trigonal PdPt2Se6 [P-31m, trigonal] was studied in r2SCAN+rVV10, where its volume per atom equals 20.4 Å³/atom. orthorhombic LaMgIn2 [Cmcm, orthorhombic] was studied in r²SCAN, where its volume per atom equals 27.0 Å³/atom.